Calculated properties

MoSSe [P6̄m2, hexagonal] (at 1 GPa) was studied in PET-OMAD-S+D3(BJ) (machine-learned potential), where its volume equals 17.2 Å³ per atom.

Within DFT-PBE, Hf₂PbBaO₆ [Pmm2, orthorhombic] is found to have a volume of 14.7 Å³ per atom.

SnSeTe [P3m1, trigonal] (+1% biaxial strain in the (0001) plane) was studied in PBE+D3(BJ), where its volume equals 27.1 Å³ per atom.

Within DFT-PBE, Ga₃PAs₂ [Imm2, orthorhombic] (-2.25% uniaxial strain along [001]) is found to have a volume of 22.5 Å³ per atom.

TaPt₆GeSi [P6̄, hexagonal] was studied in PW91, where its volume equals 16.3 Å³ per atom.

ordered Cd₀.₇₅Zn₀.₂₅Se [P2₁, monoclinic] (+0.5% uniaxial strain along [001]) was studied in Stillinger-Weber (force field), where its volume equals 26.4 Å³ per atom.

Within EAM (force field), AgW₃ [P2/m, monoclinic] (+3% biaxial strain in the (010) plane) is found to have a volume of 17.2 Å³ per atom.

Os₂CsS₆ [Fd3̄m, cubic] was studied in DFT-PBE, where its volume equals 25.0 Å³ per atom.

Within DFT-PBEsol, Al₁₂MoTaTi₂ [P4/mmm, tetragonal] is found to have a volume of 15.4 Å³ per atom.

Sr2NiVO6 [P4/mmm] was studied in DFT-PBEsol, where its volume equals 10.9 Å³ per atom.

MgCuSe₂ [R3m, rhombohedral] was studied in DFT-PBEsol, where its volume equals 22.8 Å³ per atom.

Within rev-vdW-DF2, PbCaF₄ [P4/nmm, tetragonal] is found to have a volume of 15.7 Å³ per atom.